DFT results

At the r²SCAN on r²SCAN+rVV10 geometries level, a freestanding (001)-oriented Hf0.5Zr0.5O2 thin film 6 cation layers thick, cut from the ferroelectric orthorhombic Pca2_1 phase (polar axis c, Hf and Zr in alternate planes, 1×2 cell, with 2 × (OH⁻ added on the positive face and H⁺ added on the negative face), doped with 1 N for O and 1 F for O per 53 Å² cell, dopants in the outermost cation layer at the polarization's positive face) (remark: not checked against measurements; includes a lasting rearrangement of the host) shows a N dopant solution energy vs. HF and NH3 taken in and H2O expelled of 0.154 eV per N.